Simulation summary

Formula	Case	Functional	Remark	Change in adsorption energy from the clean surface (positive if weaker) [eV]
H2O on the DMBD-covered Ru(10-15) surface (1.2 DMBD nm⁻²)	1.69 nm² cell, dmbd: 2,3-dimethylbutadiene	optB88-vdW//rev-vdW-DF2	the same calculation in rev-vdW-DF2 missed its lab check on clean surfaces; the clean surface's cell may differ in width	0.02
CH2CH2OH on (CH3)3CN/Mo(110) at a precoverage of 2.9 (CH3)3CN/nm²	1.75 nm² cell	r2SCAN+rVV10//rev-vdW-DF2	the same calculation in rev-vdW-DF2 missed its lab check on clean surfaces; the clean surface was searched harder than the layer; the clean surface's cell may differ in width	0.56
O2 adsorbed on Rh(111) precovered with 3.0 PF3 per nm²	1.01 nm² cell	rev-vdW-DF2	this method missed its lab check on clean surfaces; an adsorbed state may be short-lived	0.01